Calculated properties

r2SCAN gives AuMg11Sr (C2/m, monoclinic) a volume-normalised absorption cross-section of a small spherical particle in water over 400–700 nm of 11 μm²/μm³ and a volume-normalised absorption cross-section of a small spherical particle in water over 700–1350 nm of 2.5 μm²/μm³.
r2SCAN predicts that RhRu2 (Cm, monoclinic) has a volume-normalised absorption cross-section of a small spherical particle in water over 400–700 nm of 5.7 μm²/μm³ and a volume-normalised absorption cross-section of a small spherical particle in water over 700–1350 nm of 2.3 μm²/μm³.
r2SCAN gives IrCrHf2 (Fm-3m, cubic) a volume-normalised absorption cross-section of a small spherical particle in water over 400–700 nm of 11 μm²/μm³ and a volume-normalised absorption cross-section of a small spherical particle in water over 700–1350 nm of 5.2 μm²/μm³.
r2SCAN gives Rh2Zr (C2/m, monoclinic) a volume-normalised absorption cross-section of a small spherical particle in water over 400–700 nm of 10 μm²/μm³ and a volume-normalised absorption cross-section of a small spherical particle in water over 700–1350 nm of 4.7 μm²/μm³.
r2SCAN predicts that ZnCo4Ti (F-43m, cubic) has a volume-normalised absorption cross-section of a small spherical particle in water over 400–700 nm of 13 μm²/μm³ and a volume-normalised absorption cross-section of a small spherical particle in water over 700–1350 nm of 3.8 μm²/μm³.
r2SCAN gives Sc4BiN2S (P-6m2, hexagonal) a volume-normalised absorption cross-section of a small spherical particle in water over 400–700 nm of 25 μm²/μm³ and a volume-normalised absorption cross-section of a small spherical particle in water over 700–1350 nm of 4.9 μm²/μm³.
r2SCAN gives Ta3SiS6 (P63/mcm) a volume-normalised absorption cross-section of a small spherical particle in water over 400–700 nm of 7.0 μm²/μm³ and a volume-normalised absorption cross-section of a small spherical particle in water over 700–1350 nm of 3.1 μm²/μm³.
r2SCAN predicts that BiGa5Sr5 (P-6m2, hexagonal) has a volume-normalised absorption cross-section of a small spherical particle in water over 400–700 nm of 15 μm²/μm³ and a volume-normalised absorption cross-section of a small spherical particle in water over 700–1350 nm of 3.2 μm²/μm³.
r2SCAN gives ZnMn (P4/nmm, tetragonal) a volume-normalised absorption cross-section of a small spherical particle in water over 400–700 nm of 16 μm²/μm³ and a volume-normalised absorption cross-section of a small spherical particle in water over 700–1350 nm of 6.0 μm²/μm³.
r2SCAN predicts that Ca2RuIr3Si4 (P-4m2) has a volume-normalised absorption cross-section of a small spherical particle in water over 400–700 nm of 19 μm²/μm³ and a volume-normalised absorption cross-section of a small spherical particle in water over 700–1350 nm of 6.2 μm²/μm³.
r2SCAN+U gives Sr3Fe2SnO9 (P-3m1) a volume-normalised absorption cross-section of a small spherical particle in water over 400–700 nm of 14 μm²/μm³ and a volume-normalised absorption cross-section of a small spherical particle in water over 700–1350 nm of 13 μm²/μm³.
r2SCAN predicts that AlNi3Nb2 (P63/mmc, hexagonal) has a volume-normalised absorption cross-section of a small spherical particle in water over 400–700 nm of 12 μm²/μm³ and a volume-normalised absorption cross-section of a small spherical particle in water over 700–1350 nm of 4.1 μm²/μm³.
r2SCAN gives Ni4La3P4 (Immm, orthorhombic) a volume-normalised absorption cross-section of a small spherical particle in water over 400–700 nm of 16 μm²/μm³ and a volume-normalised absorption cross-section of a small spherical particle in water over 700–1350 nm of 6.3 μm²/μm³.
r2SCAN gives NiPd2Te2 (Ibam) a volume-normalised absorption cross-section of a small spherical particle in water over 400–700 nm of 22 μm²/μm³ and a volume-normalised absorption cross-section of a small spherical particle in water over 700–1350 nm of 5.1 μm²/μm³.
r2SCAN predicts that Pd5NbMg4 (P4/mmm, tetragonal) has a volume-normalised absorption cross-section of a small spherical particle in water over 400–700 nm of 23 μm²/μm³ and a volume-normalised absorption cross-section of a small spherical particle in water over 700–1350 nm of 4.4 μm²/μm³.
r2SCAN gives Ni2CaSiP (P4/nmm, tetragonal) a volume-normalised absorption cross-section of a small spherical particle in water over 400–700 nm of 28 μm²/μm³ and a volume-normalised absorption cross-section of a small spherical particle in water over 700–1350 nm of 7.0 μm²/μm³.
r2SCAN predicts that Zr2HfSb2 (P4/mbm, tetragonal) has a volume-normalised absorption cross-section of a small spherical particle in water over 400–700 nm of 15 μm²/μm³ and a volume-normalised absorption cross-section of a small spherical particle in water over 700–1350 nm of 5.0 μm²/μm³.
r2SCAN gives Al6Mg2Y (P6/mmm, hexagonal) a volume-normalised absorption cross-section of a small spherical particle in water over 400–700 nm of 8.6 μm²/μm³ and a volume-normalised absorption cross-section of a small spherical particle in water over 700–1350 nm of 3.4 μm²/μm³.
r2SCAN predicts that CuPt2Ir (R-3m, rhombohedral) has a volume-normalised absorption cross-section of a small spherical particle in water over 400–700 nm of 11 μm²/μm³ and a volume-normalised absorption cross-section of a small spherical particle in water over 700–1350 nm of 1.9 μm²/μm³.
r2SCAN predicts that ScRhB4 (Cmmm) has a volume-normalised absorption cross-section of a small spherical particle in water over 400–700 nm of 11 μm²/μm³ and a volume-normalised absorption cross-section of a small spherical particle in water over 700–1350 nm of 6.8 μm²/μm³.
r2SCAN predicts that BaRu2Ge2 (I4/mmm) has a volume-normalised absorption cross-section of a small spherical particle in water over 400–700 nm of 15 μm²/μm³ and a volume-normalised absorption cross-section of a small spherical particle in water over 700–1350 nm of 8.3 μm²/μm³.
r2SCAN gives Al6PtLa2 (P-3m1, trigonal) a volume-normalised absorption cross-section of a small spherical particle in water over 400–700 nm of 14 μm²/μm³ and a volume-normalised absorption cross-section of a small spherical particle in water over 700–1350 nm of 4.7 μm²/μm³.
r2SCAN gives Sc2Ir4GaAl (P4/mmm) a volume-normalised absorption cross-section of a small spherical particle in water over 400–700 nm of 15 μm²/μm³ and a volume-normalised absorption cross-section of a small spherical particle in water over 700–1350 nm of 3.3 μm²/μm³.
r2SCAN predicts that Sr2Pd4AsP3 (P-4m2) has a volume-normalised absorption cross-section of a small spherical particle in water over 400–700 nm of 35 μm²/μm³ and a volume-normalised absorption cross-section of a small spherical particle in water over 700–1350 nm of 5.2 μm²/μm³.
r2SCAN gives Rh2Ca2As (C2/c, monoclinic) a volume-normalised absorption cross-section of a small spherical particle in water over 400–700 nm of 18 μm²/μm³ and a volume-normalised absorption cross-section of a small spherical particle in water over 700–1350 nm of 4.2 μm²/μm³.
r2SCAN gives Ca2Au6Zn9 (P6/mmm) a volume-normalised absorption cross-section of a small spherical particle in water over 400–700 nm of 24 μm²/μm³ and a volume-normalised absorption cross-section of a small spherical particle in water over 700–1350 nm of 3.4 μm²/μm³.
r2SCAN gives Nb2V3Ge (R-3m) a volume-normalised absorption cross-section of a small spherical particle in water over 400–700 nm of 12 μm²/μm³ and a volume-normalised absorption cross-section of a small spherical particle in water over 700–1350 nm of 4.1 μm²/μm³.
r2SCAN gives Sn3PdIr2Sc3 (P-62m, hexagonal) a volume-normalised absorption cross-section of a small spherical particle in water over 400–700 nm of 11 μm²/μm³ and a volume-normalised absorption cross-section of a small spherical particle in water over 700–1350 nm of 4.1 μm²/μm³.
r2SCAN gives CaSn (I4/mmm) a volume-normalised absorption cross-section of a small spherical particle in water over 400–700 nm of 19 μm²/μm³ and a volume-normalised absorption cross-section of a small spherical particle in water over 700–1350 nm of 5.4 μm²/μm³.
r2SCAN predicts that PdTeSe (Pmn21, orthorhombic) has a volume-normalised absorption cross-section of a small spherical particle in water over 400–700 nm of 25 μm²/μm³ and a volume-normalised absorption cross-section of a small spherical particle in water over 700–1350 nm of 7.1 μm²/μm³.
r2SCAN gives Ir3Ni3Nb2 (Pmmm, orthorhombic) a volume-normalised absorption cross-section of a small spherical particle in water over 400–700 nm of 7.1 μm²/μm³ and a volume-normalised absorption cross-section of a small spherical particle in water over 700–1350 nm of 2.5 μm²/μm³.
r2SCAN gives Zr4ScN5 (I4/m, tetragonal) a volume-normalised absorption cross-section of a small spherical particle in water over 400–700 nm of 61 μm²/μm³ and a volume-normalised absorption cross-section of a small spherical particle in water over 700–1350 nm of 1.0 μm²/μm³.